Computed values

HfZrO4 [Pc], complex formed by Y replacing Zr and Al replacing Zr, polar orthorhombic phase, Hf and Zr in alternate (001) planes, charge -1, spin 1/2, about C1 symmetry, nucleus: O with 1 Al at 2.00 Å, 1 Zr at 2.06 Å and 1 Hf at 2.17 Å, 2.3 Å from the atom with the most spin by HSE06 (remark: this charge is never the stable one) => net p spin on the atom (in its PAW sphere) 0.196 electrons
monoclinic HfO2 [P21/c], complex formed by Ti replacing Hf and Ba replacing Hf, charge -3, spin 1/2, about C1 symmetry, nucleus: O with 3 Hf at 2.00 to 2.18 Å, 2.96 Å from the atom with the most spin by HSE06 => net p spin on the atom (in its PAW sphere) 0.004 electrons
zircon-type HfSiO4, Cu replacing Hf, charge -2, spin 1/2, about C2v symmetry, nucleus: O with 1 Si at 1.62 Å, 1 Cu at 2.06 Å and 1 Hf at 2.19 Å, 2.06 Å from the atom with the most spin, mean of 2 alike by HSE06 => net p spin on the atom (in its PAW sphere) 0.030 electrons
α-Al2O3, complex formed by the O vacancy and Ga replacing Al, charge +1, spin 1/2, about C1 symmetry, nucleus: O with 3 Al at 1.85 to 1.98 Å and 1 Ga at 2.03 Å, 2.03 Å from the atom with the most spin by HSE06 (remark: this charge is never the stable one) => net p spin on the atom (in its PAW sphere) 0.035 electrons
α-GaN, complex formed by Zn replacing Ga and Zn replacing Ga, charge 0, spin 1, about Cs symmetry, nucleus: N with 2 Ga at 1.93 Å and 2 Zn at 2.06 Å, with the most spin by HSE06 (remark: probably depends on the cell's size) => net p spin on the atom (in its PAW sphere) 0.416 electrons
wurtzite AlN, Ca replacing Al, charge +1, spin 1, about Cs symmetry, nucleus: N with 4 Al at 1.86 to 1.91 Å, 2.8 Å from the atom with the most spin, mean of 2 alike by HSE06 => net p spin on the atom (in its PAW sphere) 0.044 electrons
hexagonal La2O3, complex formed by a H interstitial and Sr replacing La, charge -1, spin 1/2, about Cs symmetry, nucleus: O with 4 La at 2.34 to 2.45 Å and 1 H at 2.50 Å, 2.5 Å from the atom with the most spin, mean of 3 alike by HSE06 (remark: this charge is never the stable one) => net p spin on the atom (in its PAW sphere) 0.044 electrons
monoclinic ZrO2 [P21/c], Os replacing Zr, charge -3, spin 1/2, about C1 symmetry, nucleus: O with 1 Os at 1.97 Å and 2 Zr at 2.00 to 2.12 Å, 1.97 Å from the atom with the most spin by HSE06 (remark: this charge is never the stable one) => net p spin on the atom (in its PAW sphere) 0.039 electrons